Calculated properties

At the r2SCAN level, InGaSSe (No. 10) (remark: doubtful: it relaxed to a cell whose proportions differ from the given one's by over 8%) shows a hole mass (harmonic mean over directions) of 0.483 m_e, a shear modulus (Hill average) of 17.00 GPa, a Young's modulus (Hill average) of 41.86 GPa, a Poisson's ratio (Hill average) of 0.231 and a longitudinal speed of sound in a polycrystal of 3.180 km/s. At the r2SCAN level, Tl2SnFCl5 (I4mm) shows a hole mass (harmonic mean over directions) of 0.837 m_e. According to r²SCAN+rVV10, a sheet of ScInS<sub>3</sub> (No. 11) (1-layer-thick film) has a hole mass (harmonic mean over directions) of 0.457 m_e. At the vdW-DF level, CaHfIrGa (No. 216) shows a hole mass (harmonic mean over directions) of 0.543 m_e. According to mTASK, Al<sub>2</sub>Si<sub>2</sub>TeSe (No. 10) has a hole mass (harmonic mean over directions) of 0.500 m_e. At the AM05 level, Li<sub>2</sub>MgZrSe<sub>2</sub>S<sub>2</sub> (No. 10) shows a hole mass (harmonic mean over directions) of 0.489 m_e. At the r2SCAN level, Li<sub>6</sub>NCl<sub>3</sub> (No. 164) shows a hole mass (harmonic mean over directions) of 1.236 m_e. At the LDA level, a sheet of MoSSe (No. 58) (1-layer-thick film) shows a hole mass (harmonic mean over directions) of 0.582 m_e.